First-principles data

HSE06 run on Fr5HF4 (I4/m) finished: computed band gap = 3.9 eV